{"formula": "Pt3Pd7", "sg": "C2/m", "xc": "r²SCAN", "minimum distance between any two atoms [angstrom]": 2.755}